1. cubic Nb1 Rh3 [Pm-3m, #221], biaxially strained by +3% in the (110) plane: HSE06 computed E<sub>g</sub> 0.00 eV
2. rhombohedral K1 Rh1 Se2 [R3m, #160], biaxially strained by -1.5% in the (0001) plane: HSE12 (remark: doubtful: the k-points may have missed a band edge, or a crossing of bands) computed E<sub>g</sub> 2.07 eV
3. Sr2IrZn [Cm]: AM05 computed E<sub>g</sub> 0.00 eV
4. cubic GaP: r2SCAN50 computed E<sub>g</sub> 4.39 eV [experiment: band gap = 2.25 eV (p-type)]